crystal	space group	functional	cell volume per atom [Å³/atom]
BiCu3Mg2	R-3m, no. 166	DFT (r2SCAN)	18.3